DFT results

tetragonal intermetallic CoPt2Ni (#139), (1 0 0)-oriented surface, 9.4 Å film
functional: r2SCAN+rVV10
net spin moment: 0.97 μ_B/atom

CrClBr2 (C2/m), sheet, 2 layers
functional: HSE06
calculated bandgap energy: 3.12 eV

tetragonal niobium selenide Nb5Se2 (#139), 2D sheet, 1 layer
functional: rVV10
cleavage energy: 0.58 J/m2

orthorhombic manganese zinc tin selenide MnZnSnSe4 (#74), neutral Sn on the Se site (next to 2 Mn, 1 Sn and 1 Zn), 28-atom cell, from the pure elements
functional: HSE06
remark: doubtful: it includes the strain energy of another functional's geometry
formation energy E_f: 2.35 eV

trigonal yttrium nickel germanide YNi6Ge6 (#162)
functional: BEEF-vdW
density of electronic states g(E) within roughly 0.4 eV on either side of the Fermi level: 0.552 states/eV per atom

hexagonal intermetallic CaLa2Ag6 (#191), (10-10)-oriented surface, 14.3 Å film
functional: r2SCAN
density of electronic states g(E) within roughly 0.2 eV on either side of the Fermi level: 0.704 states/eV per atom

MnCr2O8, sheet
functional: HSE06
calculated largest gap near E_F: 2.962 eV
calculated E_LUMO − E_HOMO: 2.962 eV
maximum spin magnetic moment on a single atom: 2.672 Bohr magnetons

trigonal rubidium potassium cadmium arsenide RbKCd2As2 (#164), (11-20)-oriented surface, 9.0 Å film
functional: MACE-MPA-0 (machine-learned potential)
surface energy: 0.40 J/m2

monoclinic HfNbS2Te2 (#10), 2D sheet, 2 layers
functional: PBEsol
calculated bandgap energy: 0.00 eV

cubic SrTiO3 (Pm-3m), Cu substituting for Ti, 1 in 7
functional: MACE-MPA-0+D3(BJ) (machine-learned potential)
ΔE_sub: 9.51 eV

orthorhombic calcium tellurate (CaTeO4) (#60)
functional: DD-PBE0
calculated largest gap near E_F: 5.590 eV
calculated E_LUMO − E_HOMO: 5.590 eV

Ba3NiRu2Ir3Sb5As (P1)
functional: r2SCAN
atomic volume: 24.3 Å3/atom

cubic Rb6TeSF2 (#225)
functional: LDA
formation energy: -1.78 eV atom⁻¹

hexagonal Sc10Sb3Te3 (#189), In replacing Sc (next to 3 Sb, 2 Sc and 3 Te), 1 in 20
functional: PBEsol
ΔE_sub: 1.73 eV

tetragonal intermetallic Ca2Pt3CuAl4 (#115), neutral Ca on the Pt site (4-fold site), 30-atom cell
functional: HSEsol
density of electronic states g(E) within roughly 0.4 eV on either side of the Fermi level: 0.402 states/eV per atom

monoclinic HfTaS3Se (#6)
functional: rVV10
formation energy: -1.29 eV atom⁻¹